First-principles data

## LaO6ScY2 [#8]
BEEF-vdW results
remark: doubtful: it includes the strain energy of another functional's geometry
energy of formation: -3.52 eV per atom

## Cr3W4CN6 [P3m1]
DFT-r2SCAN results
energy of formation: -0.27 eV per atom

## BaNbP2O8 [P-3m1]
DFT (LDA) results
remark: doubtful: it includes the strain energy of another functional's geometry
energy of formation: -2.89 eV per atom

## Ge2NbTa2 [#127]
DFT-PBEsol results
energy of formation: -0.39 eV per atom

## ordered Hf2.5Zr0.5CP [#38]
DFT-r2SCAN results
energy of formation: -1.16 eV per atom

## MgPb2Se5Sn2 [#8]
optB88-vdW results
remark: doubtful: it includes the strain energy of another functional's geometry
energy of formation: -0.74 eV per atom

## Hf2TaTiO8 [C222]
DFT-r2SCAN results
energy of formation: -3.52 eV per atom

## GeHfPt [#62]
r2SCAN+rVV10 results
energy of formation: -0.98 eV per atom